Simulation summary

HZO in I-4m2, no. 119 by DFT-PBEsol -> cell volume per atom 14.0 Å3/atom
BaTiO3 in Amm2, neutral O vacancy (next to 1 Ti), 30-atom cell, from the pure elements by MACE-MPA-0 (machine-learned potential) -> defect formation energy 4.96 eV
YLuAsBi in R3m, (11-20) surface, 4.2 Å film by DFT-PBE -> electron affinity 3.65 eV
BiSb3Se2Te4 in Cm by SevenNet-l3i5+D3(BJ) (machine-learned potential) -> ΔEf -0.23 eV per atom
HfVTe4 (hafnium vanadium telluride) in P2/m, no. 10, two-dimensional crystal, 2-layer slab by rev-vdW-DF2 -> DOS within ~0.2 eV of EF 0.533 states/eV per atom, spin polarisation in the vicinity of the Fermi level 61.78 %, maximum site-projected spin moment 1.429 Bohr magnetons
AlIn2GaN4 (aluminum indium gallium nitride) in Cm, no. 8 by DFT-PBEsol -> CBM effective mass 0.10 mₑ
Ge5SnN8 in Pm by DFT-PBE -> lattice parameter along the a axis 8.198 angstrom, b-axis lattice constant 3.170 angstrom, lattice parameter c 8.283 angstrom
hexagonal gallium(III) phosphide, (10-10) surface plane, 10.1 Å thick film by DFT (LDA) -> electron affinity 4.00 eV; vs experimental value: GaP (F-43m): electron affinity 4 eV (300 K)